First-principles data

2H-silver ferrite, 600 K
functional: r2SCAN+U
frequency below which heat is carried in 100 nm grains (50%): 117 cm-1
frequency below which heat is carried in 100 nm grains (90%): 284 cm-1